Computed values

The (001) surface of BaGeO3 (space group P212121) (12.8 Å film) was studied in LAK (remark: doubtful: it includes the strain energy of another functional's geometry), where its specific surface energy equals 0.47 J m-2.
Within MACE-MPA-0 (machine-learned potential), tetragonal ordered Mg$_{0.5}$Cd$_{0.5}$Te(110) surface (space group I$\bar{4}$2d, no. 122) (4.6-Å-thick slab) is found to have a specific surface energy of 0.21 J m-2.
The (11-20) surface of Ti3NbAl2C2 (space group P3m1) (4.6 Å film) was studied in SevenNet-l3i5 (machine-learned potential), where its specific surface energy equals 2.31 J m-2.
Within DFT-LDA, orthorhombic Al$_3$PN$_2$(110) surface (space group Cmc2$_1$, no. 36) (15.1-Å-thick slab) (remark: doubtful: it includes the strain energy of another functional's geometry) is found to have a specific surface energy of 1.48 J m-2.
Within BLYP, hexagonal HfN(10$\bar{1}$0) surface (space group P6$_3$/mmc, no. 194) (10.8-Å-thick slab) (remark: doubtful: it includes the strain energy of another functional's geometry) is found to have a specific surface energy of 1.51 J m-2.
Within PW91, orthorhombic TiTaSi$_2$(100) surface (space group Immm, no. 71) (7.1-Å-thick slab) (remark: doubtful: it includes the strain energy of another functional's geometry) is found to have a specific surface energy of 1.94 J m-2.
tetragonal MnSi$_2$(101) surface (space group I4/mcm, no. 140) (9.0-Å-thick slab) was studied in r²SCAN (remark: doubtful: it includes the strain energy of another functional's geometry), where its specific surface energy equals 1.75 J m-2.
Within GGA-PBEsol, the (0001) surface of Fe3Sn (space group P63/mmc) (4.3 Å film) is found to have a specific surface energy of 1.63 J m-2.
monoclinic TaW(100) surface (space group C2/m, no. 12) (11.2-Å-thick slab) was studied in GGA-PBEsol, where its specific surface energy equals 3.75 J m-2.
Within PET-MAD-S 1.6 (machine-learned potential), hexagonal Ag$_3$In(11$\bar{2}$0) surface (space group P$\bar{6}$m2, no. 187) (9.2-Å-thick slab) is found to have a specific surface energy of 0.70 J m-2.
quartz-type GeO$_2$(0001) surface (9.5-Å-thick slab) was studied in PET-OMat-S (machine-learned potential), where its specific surface energy equals 0.49 J m-2.
Within GGA-PBE, ε-Cu$_3$Sn(100) surface (space group Pmmn, no. 59) (4.3-Å-thick slab) (remark: doubtful: it includes the strain energy of another functional's geometry) is found to have a specific surface energy of 0.95 J m-2.